DFT results

Crystal & Symmetry & Case & Functional & Remark & Result \\
\hline
cubic K$_2$YO$_6$I & Fm$\bar{3}$m, #225 & - & r2SCAN+rVV10 & - & heat of formation -2.1 eV/atom \\
tetragonal CdAs$_2$ & I4$_1$22, #98 & under uniaxial strain of -1.6% in the [001] direction & DFT (LDA) & - & average volume per atom 24 Å3/atom \\
orthorhombic Hf$_2$Sn & Cmmm, #65 & biaxially strained by +2% in the (100) plane, cell otherwise fixed & HSEsol & - & theoretical energy band gap 0.0 eV \\
tetragonal TiCo$_3$Al$_2$ & P4/mmm, #123 & - & DFT-PBEsol & - & mean density of states in a window of roughly ±0.2 eV centred on E$_F$ 0.604 states/eV per atom; spin polarisation near the Fermi level 17.80 %; highest spin moment of any atom 0.377 μ_B \\
BaMgTl2Cl6 & R-3 & on the lattice of SrMgTl2Cl6 & DFT (r2SCAN) & - & ε(0) 11 \\
rhombohedral LaNiCuGa & R3m, #160 & - & rev-vdW-DF2 & - & mean density of states in a window of roughly ±0.2 eV centred on E$_F$ 0.708 states/eV per atom; average band velocity magnitude at E$_F$ 3.939 10⁵ m/s \\
MgAl2O4 & Cmcm & +1.5% uniaxial strain along [100] & rigid-ion Morse (force field) & - & strain energy per atom 2.467 meV atom⁻¹; longitudinal stress in uniaxial tension (+) or compression (−) 6.095 GPa \\
rhombohedral Ga$_5$P$_4$Sb & R3m, #160 & under an applied pressure of 6 GPa & evGW0@r2SCAN & doubtful & theoretical energy band gap 0.8 eV \\
trigonal Cd$_3$HgS$_2$Te$_2$ & P3m1, #156 & under uniaxial strain of +2% in the [0001] direction & DFT-PBEsol & - & average volume per atom 30 Å3/atom \\
SrPbWO6 & P312 & - & PET-OMat-S (machine-learned potential) & - & bulk elastic modulus 78 GPa \\
tetragonal Mg$_5$SeTe$_4$ & I$\bar{4}$m2, #119 & -3% (001) biaxial strain & DFT-PBEsol & - & average volume per atom 31 Å3/atom \\
tetragonal Ti$_2$Ru & P4/mmm, #123 & - & HISS & - & mean density of states in a window of roughly ±0.2 eV centred on E$_F$ 0.553 states/eV per atom \\
cubic PdLiIn$_2$ & Fm$\bar{3}$m, #225 & - & DFT (r2SCAN) & - & mean density of states in a window of roughly ±0.2 eV centred on E$_F$ 0.248 states/eV per atom; average band velocity magnitude at E$_F$ 11.18 10⁵ m/s \\
cubic SrMg$_4$Sc & F$\bar{4}$3m, #216 & - & DFT (r2SCAN) & - & mean density of states in a window of roughly ±0.2 eV centred on E$_F$ 0.741 states/eV per atom \\
monoclinic Ge$_4$S$_3$Te & C2/m, #12 & - & DFT (LDA) & - & heat of formation -0.4 eV/atom \\
monoclinic K$_2$NaInBr$_4$ & P2/m, #10 & - & DFT-PBEsol & - & bulk elastic modulus 18 GPa \\